O12 Pb3 Sr4 Zr1 (space group P-1, triclinic), +1.6% (010) biaxial strain, out-of-plane dimension fixed; HSE; theoretical energy band gap: 2.1 eV
In3 Nb1 O4 (space group Imm2, orthorhombic); r²SCAN; theoretical energy band gap: 1.6 eV
Al1 In2 La1 Zn1 (space group I-4m2, tetragonal), using the MgLaZnIn2 cell parameters; HISS+SOC; theoretical energy band gap: 0.0 eV
O3-type NaCoO2; HSE; theoretical energy band gap: 4.0 eV
Al3 N5 Sb2 (space group I-4m2, tetragonal), pressure: 3 GPa; HSE; theoretical energy band gap: 0.0 eV
Rh6 Ta1 W1 (space group P-6m2, hexagonal); HSE12; theoretical energy band gap: 0.0 eV
Co1 Ga1 Ni2 (space group P4/mmm, tetragonal), -3% uniaxial deformation along [001]; HSEsol; theoretical energy band gap: 0.0 eV
Mo1 Pt2 (space group Immm, orthorhombic), biaxial ε_∥ = +0.8%, (100) plane; r2SCAN+SOC; theoretical energy band gap: 0.0 eV
ordered Ge0.25Sn0.75O2 (space group Pmmm, orthorhombic), using the HfSn3O8 cell parameters; evGW@r2SCAN; theoretical energy band gap: 2.2 eV
Ag1 Sn1 (space group Cmcm, orthorhombic); HISS+SOC (remark: doubtful: it relaxed to a cell whose proportions differ from the given one's by over 8%); theoretical energy band gap: 0.0 eV
Ga1 N1 (space group P42/mnm, tetragonal); GW (G₀W₀@HSE06); theoretical energy band gap: 3.6 eV; vs expt.: Ga1 N1 (adamantine): band gap = 3.4 eV (300 K)
Pb1 Ti3 (space group P63/mmc, hexagonal); HSE12s; theoretical energy band gap: 0.0 eV